Computed values

HSE run on Ga2NP (space group Pmc2_1), keeping the Al2NP lattice finished: calculated lowest direct band-gap energy E_dir = 1.296 eV